When the (001) surface of ThPt2 (space group I4/mmm) is calculated with r2SCAN, the surface energy σ is 1.15 J/m2.

We ran r2SCAN on a (1 1 1)-oriented surface of cubic Pr12Ni6Ge (space group Im-3) (spin-restricted) and found that its surface energy σ is 0.93 J/m2.

When a (1 0 0)-oriented surface of cubic perovskite KPaO3 is calculated with r2SCAN (remark: may be polar), the surface energy σ is 1.43 J/m2.

When a (2 1 1)-oriented surface of tetragonal Ag2CuTaTe4 (space group P-42m) is calculated with r2SCAN (remark: may be polar), the surface energy σ is 0.51 J/m2.

When a (01-12)-oriented surface of rhombohedral Hf6ON (space group R-3) is calculated with r2SCAN, the surface energy σ is 2.22 J/m2.

When a (10-10)-oriented surface of hexagonal Nb3AlC2 (space group P63/mmc) is calculated with r2SCAN, the surface energy σ is 2.15 J/m2.

When a (0 1 0)-oriented surface of monoclinic Ag2CdSnSe3S (space group Cm) is calculated with r²SCAN+rVV10 (remark: perhaps lowered by a distortion), the surface energy σ is 0.53 J/m2.

When a (2 1 0)-oriented surface of cubic ordered ZnTe0.25S0.75 (space group P-43m) is calculated with r2SCAN, the surface energy σ is 0.70 J/m2.

We ran r²SCAN+rVV10 on a (1 0 0)-oriented surface of anti-PbCl2-type rubidium sulphide and found that its surface energy σ is 0.34 J/m2.

When a (1 1 0)-oriented surface of defect chalcopyrite zinc indium telluride is calculated with r²SCAN+rVV10 (remark: may be polar), the surface energy σ is 0.54 J/m2.

When the (10-10) surface of YRh5 (space group P6/mmm) is calculated with r2SCAN, the surface energy σ is 1.92 J/m2.

When a (1 0 2)-oriented surface of tetragonal lithium indium telluride (space group I-42d) is calculated with r²SCAN+rVV10, the surface energy σ is 0.45 J/m2.

When a (1 0 0)-oriented surface of antiperovskite Y3TlC is calculated with r2SCAN, the surface energy σ is 1.24 J/m2.

When a (1 0 2)-oriented surface of melilite-type Na2LiBe2F7 is calculated with r²SCAN+rVV10, the surface energy σ is 0.53 J/m2.

We ran r²SCAN+rVV10 on the (110) surface of KSiH3 (space group Pnma) and found that its surface energy σ is 0.26 J/m2.

When a (1 0 1)-oriented surface of tetragonal Ba3Lu2O6 (space group I4/mmm) is calculated with r2SCAN, the surface energy σ is 0.75 J/m2.